formula; space group; theory; volume [Å³/atom]
TaTi₃C₄; Cmmm, orthorhombic; SCAN+rVV10; 10.3